DFT results

[HSE] c-boron nitride, Co replacing B, charge 0, spin 1, about Cs symmetry, nucleus: B with 4 N at 1.51 to 1.57 Å, 2.63 Å from the atom with the most spin: C_Q(¹¹B) = 0.24 MHz, EFG asymmetry (V_xx − V_yy)/V_zz = 0.77, atomic spin population (Voronoi partitioning) = 0.008 electrons, s-projected spin magnetization within the atom's PAW sphere = 0.001 electrons, integrated p spin density inside the atomic PAW sphere = 0.001 electrons